First-principles data

Ca3Zr2O7 (Cmcm), holes | HSE06 with spin–orbit coupling | S at carrier concentration 1e+18 cm⁻³ and T = 900 K: 820 uV/K | S at carrier concentration 1e+19 cm⁻³ and T = 900 K: 622 uV/K | S at carrier concentration 1e+20 cm⁻³ and T = 900 K: 424 uV/K | S at carrier concentration 1e+21 cm⁻³ and T = 900 K: 233 uV/K
X2-Y2SiO5 (C2/c), electrons | HSE06 with spin–orbit coupling | S at carrier concentration 1e+18 cm⁻³ and T = 900 K: -565 uV/K | S at carrier concentration 1e+19 cm⁻³ and T = 900 K: -368 uV/K | S at carrier concentration 1e+20 cm⁻³ and T = 900 K: -181 uV/K | S at carrier concentration 1e+21 cm⁻³ and T = 900 K: -54 uV/K
MgScRhO4 (#74), free carriers (electrons) | HSE06 with spin–orbit coupling | S at carrier concentration 1e+18 cm⁻³ and T = 900 K: -652 uV/K | S at carrier concentration 1e+19 cm⁻³ and T = 900 K: -456 uV/K | S at carrier concentration 1e+20 cm⁻³ and T = 900 K: -275 uV/K | S at carrier concentration 1e+21 cm⁻³ and T = 900 K: -142 uV/K
Al5P3Se3 (Pmm2), electrons | HSE06 with spin–orbit coupling | S at carrier concentration 1e+18 cm⁻³ and T = 900 K: -589 uV/K | S at carrier concentration 1e+19 cm⁻³ and T = 900 K: -393 uV/K | S at carrier concentration 1e+20 cm⁻³ and T = 900 K: -213 uV/K | S at carrier concentration 1e+21 cm⁻³ and T = 900 K: -79 uV/K